Calculated properties

Co substituting for Ni (14-fold site) in Ni3B (Cmcm) (1 in 18) was studied in PET-OMat-S (machine-learned potential), where its energy of substitution equals 0.31 eV.

Within PBEsol+DMFT, Ta4CoP (P4/mcc) is found to have a long-time d-shell moment in the paramagnet (maximum over sites) of 0.072 Bohr magnetons and a largest instantaneous d-electron local moment of 1.447 Bohr magnetons.

Substitutional selenium on the tellurium site (site 1 of 3) in Cd6STe5 (C222) (sublattice concentration 1/20) was studied in r2SCAN, where its cell parameter a equals 6.429 angstrom, its cell length b equals 19.25 angstrom, its c equals 6.426 angstrom, its average bond length at the dopant site (4 nearest neighbors) equals 2.688 angstrom and its ΔV/V (per-atom volumes) equals -0.796 %.

Within HISS+SOC, a (110) slab of Ta2NbRu (Fm-3m) (9.0-Å-thick slab) is found to have a work function of 4.69 eV.

Pd4Cd4Bi (C2/m) was studied in PBEsol, where its cell parameter a equals 9.985 angstrom, its cell length b equals 9.248 angstrom, its c equals 3.757 angstrom, its ρ equals 11.21 g/cc, its avg. NN distance r_NN equals 2.829 angstrom and its average distance between Cd and its 12 nearest neighbours equals 2.954 angstrom.

Within r2SCAN, a neutral interstitial argon atom in SrYAgSe3 (C2/m) (36-atom host supercell, chemical potentials taken from the elemental phases) is found to have an energy of formation of 2.11 eV.

DyAg2In (Fm-3m) was studied in PBEsol, where its largest on-site spin moment equals 4.703 Bohr magnetons.

Within r2SCAN, a neutral oxygen vacancy (site 1 of 2) in SrCaCr2O8 (I-4m2) (36-atom supercell) is found to have a calculated energy separation between the highest filled and lowest empty states of 0.369 eV.

Within rev-vdW-DF2, the (010) surface of OsBiSe (P21/c) (16.0 Å film) (remark: doubtful: it includes the strain energy of another functional's geometry) is found to have an E_surf of 1.10 J/m².

Au substituting for Ag in AgCuFe2O4 (P-6m2) (1 in 4) was studied in r²SCAN+rVV10, where its total magnetic moment per cell equals 40 Bohr magnetons and its largest on-site spin moment equals 4.052 Bohr magnetons.

Within HISS, CaCu2Al (P63/mmc) (remark: doubtful) is found to have a density of states within about 0.4 eV of the Fermi energy of 0.370 states/eV per atom.

linzhiite (FeSi2) was studied in PBEsol, where its density of states within about 0.4 eV of the Fermi energy equals 0.408 states/eV per atom.

FePd7 (Fmmm) was studied in r²SCAN+rVV10, where its density of states within about 0.4 eV of the Fermi energy equals 0.876 states/eV per atom, its near-E_F spin polarization equals -33.36 % and its largest on-site spin moment equals 3.602 Bohr magnetons.

Within TASK, a neutral aluminum vacancy in TaPtAl (F-43m) (24-atom supercell) (remark: doubtful: the moment doesn't fit the electron count, so bands are partly filled on this k-mesh) is found to have a total magnetic moment per cell of 1.673 Bohr magnetons and a largest on-site spin moment of 0.331 Bohr magnetons.

Within mTASK, Na2Nb2Se3S (P3m1) is found to have a calculated E_gap of 1.02 eV.

A neutral Ge vacancy (site 2 of 7) in Sn5Ge7 (P3m1) (36-atom cell, Sn-rich) was studied in MACE-MPA-0 (machine-learned potential), where its energy of formation equals 1.49 eV.